Computed values

## Nb₃PtN in Pmmm, No. 47
optB86b-vdW results
density of states within about 0.2 eV of the Fermi level: 0.771 states/eV per atom

## Y₂NO in R3̄m, No. 166, in the unit cell of Sc₂NO
DFT (PBEsol) results
density of states within about 0.2 eV of the Fermi level: 0.185 states/eV per atom
mean Fermi velocity: 9.986 10⁵ m/s
Drude plasma energy (mean over directions): 7.184 eV
Drude plasma energy (in the basal plane): 7.167 eV
Drude plasma energy (along c): 7.219 eV
resistivity times mean free path, ρλ (mean over directions): 10.52 10⁻¹⁶ Ω m²

## ZrTe2 in P63mc
rVV10+SOC results
density of states within about 0.2 eV of the Fermi level: 0.356 states/eV per atom

## V₂Pt in Fmmm, No. 69
HISS results
density of states within about 0.2 eV of the Fermi level: 0.709 states/eV per atom
mean Fermi velocity: 4.793 10⁵ m/s

## CSi₃ in P3m1, No. 156
rSCAN results
density of states within about 0.2 eV of the Fermi level: 0.180 states/eV per atom
mean Fermi velocity: 4.848 10⁵ m/s

## IrB₃ in P6̄m2, No. 187
MS-B86bl results
density of states within about 0.2 eV of the Fermi level: 0.391 states/eV per atom
mean Fermi velocity: 5.932 10⁵ m/s

## Zn₂CdS₂Se in P3m1, No. 156
DFT (r2SCAN) results
density of states within about 0.2 eV of the Fermi level: 0.101 states/eV per atom

## Fe₅Ge in P3̄m1, No. 164
optPBE-vdW results
density of states within about 0.2 eV of the Fermi level: 0.891 states/eV per atom
spin polarisation near the Fermi level: -22.99 %
largest spin moment on one atom: 2.415 μB